compound, case, functional, remark, result
amorphous In-Ga-Zn oxide (In:Ga:Zn = 2:1:3), "O atom (bonded to 1 In and 2 Ga; 2.65 Å from the defect) at an O vacancy holding two H (charge +2; as one H on metal and a hydroxyl; the missing O was bonded to 1 Ga and 3 Zn; nearest metals Zn at 1.9 Å, Zn at 2.0 Å, Zn at 2.3 Å, Ga at 3.1 Å and Zn at 3.4 Å)", r²SCAN, such values missed their lab check; a learned potential made the glass, quadrupole coupling C_Q of ¹⁷O 5.21 MHz; field-gradient asymmetry η 0.50
amorphous 3:2:1 indium-gallium-zinc oxide, "O atom (bonded to 2 In and 1 Zn; to 3 In and 1 Zn without the defect; 3.96 Å from the defect) at an O vacancy holding one H (charge -1; as H on metal; the missing O was bonded to 2 In and 1 Ga; nearest metals Ga at 1.9 Å, In at 2.3 Å, In at 2.3 Å, In at 3.3 Å and In at 3.5 Å)", LAK on r2SCAN geometries, "such values missed their lab check; a learned potential made the glass; it may ionize in a larger cell; metals trap two of the electrons, and in HSE06 such forms are almost never as stable as charge +1", quadrupole coupling C_Q of ¹⁷O 4.47 MHz
amorphous 3:1:1 indium-gallium-zinc oxide, "O atom (bonded to 3 In and 1 Zn at 1.97 to 2.22 Å), undefected host, quenched structure no. 8", r²SCAN, such values missed their lab check; a learned potential made the glass, quadrupole coupling C_Q of ¹⁷O 0.90 MHz; field-gradient asymmetry η 0.53
amorphous 1:4:1 indium-gallium-zinc oxide, "O atom (bonded to 3 Ga at 1.84 to 1.91 Å), undefected host, quenched structure no. 5", r²SCAN, such values missed their lab check; a learned potential made the glass, quadrupole coupling C_Q of ¹⁷O 6.11 MHz; field-gradient asymmetry η 0.23
amorphous In-Ga oxide (In:Ga = 2:1), "O atom (bonded to 3 In and 1 Ga at 1.92 to 2.25 Å), defect-free, quenched sample 7", HSE06 on r2SCAN geometries, such values missed their lab check; a learned potential made the glass, quadrupole coupling C_Q of ¹⁷O -1.87 MHz
amorphous Ga-Zn oxide (Ga:Zn = 2:1), "O atom (bonded to 2 Ga and 1 Zn; 2.99 Å from the defect) at interstitial H (charge -1; as H on metal; nearest metals Ga at 1.6 Å, Zn at 2.5 Å, Zn at 3.0 Å, Zn at 3.1 Å and Zn at 3.2 Å)", HSE06 on r2SCAN geometries, such values missed their lab check; a learned potential made the glass; usually not the lowest form at this charge, quadrupole coupling C_Q of ¹⁷O 6.00 MHz
amorphous oxide of In and Zn in the atomic ratio 1:5, "O atom (bonded to 2 In and 2 Zn; 2.87 Å from the defect) at an O vacancy holding two H (charge 0; as two H on metals; the missing O was bonded to 2 In and 2 Zn; nearest metals Zn at 2.1 Å, Zn at 2.1 Å, In at 2.2 Å, In at 2.8 Å and Zn at 3.2 Å)", r²SCAN, such values missed their lab check; a learned potential made the glass, quadrupole coupling C_Q of ¹⁷O 2.70 MHz; field-gradient asymmetry η 0.78
amorphous oxide of In and Ga in the atomic ratio 1:5, "O atom (bonded to 3 Ga; to 2 Ga without the defect; 3.90 Å from the defect) at interstitial H (charge -1; as a hydroxyl; nearest metals Ga at 2.2 Å, Ga at 2.3 Å, In at 2.7 Å, Ga at 3.3 Å and Ga at 3.6 Å)", r²SCAN, "such values missed their lab check; a learned potential made the glass; the structure isn't a minimum in HSE06; it may ionize in a larger cell; metals trap two of the electrons, and in HSE06 such forms are almost never as stable as charge +1", quadrupole coupling C_Q of ¹⁷O 5.45 MHz; field-gradient asymmetry η 0.27
amorphous oxide of In and Zn in the atomic ratio 5:1, "O atom (bonded to 3 In at 2.03 to 2.16 Å), undefected host, quenched structure no. 5", r²SCAN, such values missed their lab check; a learned potential made the glass, quadrupole coupling C_Q of ¹⁷O 4.42 MHz; field-gradient asymmetry η 0.46
amorphous oxide of In and Zn in the atomic ratio 2:1, "O atom (bonded to 3 In; 3.99 Å from the defect) at an O vacancy (charge +2; the missing O was bonded to 3 In; nearest metals In at 2.0 Å, In at 2.3 Å, Zn at 3.3 Å, In at 3.3 Å and In at 3.6 Å)", LAK on r2SCAN geometries, such values missed their lab check; a learned potential made the glass; the structure isn't a minimum in HSE06; includes a lasting rearrangement of the glass, quadrupole coupling C_Q of ¹⁷O 4.55 MHz
amorphous Ga-Zn oxide (Ga:Zn = 1:2), "O atom (bonded to 1 Ga and 3 Zn at 1.88 to 2.42 Å), defect-free, quenched sample 7", HSE06 on r2SCAN geometries, "such values missed their lab check; a learned potential made the glass; the sign means little, as η is near 1", quadrupole coupling C_Q of ¹⁷O 4.00 MHz
amorphous In-Ga-Zn oxide (In:Ga:Zn = 1:1:2), "O atom (bonded to 1 In and 3 Zn; 2.50 Å from the defect) at interstitial H (charge -1; as H on metal; nearest metals Zn at 1.8 Å, Zn at 1.8 Å, Zn at 2.5 Å, Zn at 2.7 Å and In at 3.0 Å)", LAK on r2SCAN geometries, such values missed their lab check; a learned potential made the glass; usually not the lowest form at this charge, quadrupole coupling C_Q of ¹⁷O 3.68 MHz
amorphous In-Ga oxide (In:Ga = 1:1), "O atom (bonded to 2 In and 1 Ga; 2.98 Å from the defect) at an O vacancy (charge +2; the missing O was bonded to 1 In and 2 Ga; nearest metals Ga at 2.1 Å, In at 2.3 Å, Ga at 2.4 Å, Ga at 3.0 Å and In at 3.5 Å)", r²SCAN, such values missed their lab check; a learned potential made the glass, quadrupole coupling C_Q of ¹⁷O 5.47 MHz; field-gradient asymmetry η 0.26
amorphous 5:1:6 indium-gallium-zinc oxide, "O atom (bonded to 1 In and 3 Zn at 1.95 to 2.09 Å), undefected host, quenched structure no. 7", r²SCAN, such values missed their lab check; a learned potential made the glass, quadrupole coupling C_Q of ¹⁷O 1.78 MHz; field-gradient asymmetry η 0.88
amorphous oxide of Ga and Zn in the atomic ratio 5:1, "O atom (bonded to 2 Ga and 1 Zn at 1.83 to 1.94 Å), undefected host, quenched structure no. 7", HSE06 on r2SCAN geometries, such values missed their lab check; a learned potential made the glass, quadrupole coupling C_Q of ¹⁷O 6.68 MHz
amorphous oxide of In and Zn in the atomic ratio 1:2, "O atom (bonded to 1 In and 3 Zn at 1.93 to 2.14 Å), undefected host, quenched structure no. 6", r²SCAN, such values missed their lab check; a learned potential made the glass, quadrupole coupling C_Q of ¹⁷O 2.27 MHz; field-gradient asymmetry η 0.49
am-In₂O₃, "O atom (bonded to 4 In; 2.82 Å from the defect) at interstitial H (charge +1; as a hydroxyl; nearest metals In at 2.4 Å, In at 2.4 Å, In at 2.5 Å, In at 2.7 Å and In at 3.5 Å)", r²SCAN, such values missed their lab check; a learned potential made the glass; the structure isn't a minimum in HSE06, quadrupole coupling C_Q of ¹⁷O -1.52 MHz; field-gradient asymmetry η 0.77
amorphous oxide of Ga and Zn in the atomic ratio 1:1, "O atom (bonded to 2 Ga and 1 Zn; 3.10 Å from the defect) at an O vacancy (charge +2; the missing O was bonded to 2 Ga and 2 Zn; nearest metals Ga at 1.8 Å, Ga at 2.0 Å, Zn at 2.1 Å, Zn at 2.6 Å and Zn at 3.4 Å)", HSE06 on r2SCAN geometries, such values missed their lab check; a learned potential made the glass, quadrupole coupling C_Q of ¹⁷O 4.87 MHz
amorphous 2:3:1 indium-gallium-zinc oxide, "O atom (neighbours Ga at 1.92 Å (which has 4 O), Ga at 1.99 Å (5 O), In at 2.29 Å (5 O), In at 2.49 Å (5 O); 2.53 Å from the defect) at an O vacancy (charge +2; the missing O was bonded to 2 In and 2 Ga; nearest metals Ga at 2.1 Å, In at 2.3 Å, Ga at 2.4 Å, In at 2.7 Å and Ga at 3.3 Å)", LAK on r2SCAN geometries, such values missed their lab check; a learned potential made the glass, quadrupole coupling C_Q of ¹⁷O -2.53 MHz; field-gradient asymmetry η 0.37
amorphous oxide of In and Zn in the atomic ratio 1:3, "O atom (bonded to 1 In and 3 Zn; 1.96 Å from the defect) at interstitial H (charge +1; as a hydroxyl; nearest metals Zn at 2.3 Å, Zn at 2.5 Å, Zn at 2.5 Å, Zn at 2.5 Å and In at 2.6 Å)", r²SCAN, such values missed their lab check; a learned potential made the glass, quadrupole coupling C_Q of ¹⁷O 0.96 MHz; field-gradient asymmetry η 0.76
amorphous oxide of In and Zn in the atomic ratio 1:1, "O atom (bonded to 3 In and 1 Zn; 3.28 Å from the defect) at interstitial H (charge -1; as a hydroxyl; nearest metals Zn at 2.5 Å, Zn at 2.7 Å, In at 2.8 Å, In at 2.8 Å and In at 3.0 Å)", LAK on r2SCAN geometries, "such values missed their lab check; a learned potential made the glass; it may ionize in a larger cell; metals trap two of the electrons, and in HSE06 such forms are almost never as stable as charge +1; the sign means little, as η is near 1", quadrupole coupling C_Q of ¹⁷O -2.27 MHz
amorphous 4:2:3 indium-gallium-zinc oxide, "O atom (bonded to 3 In and 1 Ga; 3.77 Å from the defect) at an O vacancy holding one H (charge -1; as H on metal; the missing O was bonded to 3 In and 1 Zn; nearest metals In at 2.0 Å, In at 2.0 Å, Zn at 2.3 Å, In at 2.7 Å and Zn at 3.2 Å)", r²SCAN, "such values missed their lab check; a learned potential made the glass; it may ionize in a larger cell; metals trap two of the electrons, and in HSE06 such forms are almost never as stable as charge +1", quadrupole coupling C_Q of ¹⁷O 3.01 MHz; field-gradient asymmetry η 0.63
amorphous oxide of In and Ga in the atomic ratio 3:1, "O atom (bonded to 3 In at 2.14 to 2.28 Å), undefected host, quenched structure no. 6", r²SCAN, "such values missed their lab check; a learned potential made the glass; the sign means little, as η is near 1", quadrupole coupling C_Q of ¹⁷O -3.24 MHz; field-gradient asymmetry η 1
amorphous 2:1:1 indium-gallium-zinc oxide, "O atom (bonded to 1 In, 1 Ga and 1 Zn; 3.44 Å from the defect) at interstitial H (charge +1; as a hydroxyl; nearest metals Zn at 2.6 Å, In at 2.7 Å, In at 3.0 Å, In at 3.0 Å and In at 3.0 Å)", r²SCAN, such values missed their lab check; a learned potential made the glass; includes a lasting rearrangement of the glass, quadrupole coupling C_Q of ¹⁷O 5.61 MHz; field-gradient asymmetry η 0.40